According to r²SCAN, V₃Cr₂Au (space group P4/mmm, tetragonal) has a zz component of the Au electric-field-gradient tensor in its principal axis system of -16.2 ×10²¹ V/m² and an EFG asymmetry (Au) of 0.00.
At the r²SCAN level, Zr₄AuInN₂ (space group P6̄m2, hexagonal) shows a zz component of the Au electric-field-gradient tensor in its principal axis system of -51.4 ×10²¹ V/m², an EFG asymmetry (Au) of 0.00, a magnitude of e²qQ/h at the Au site of 680 MHz and a frequency of the uppermost Au NQR line of 340 MHz.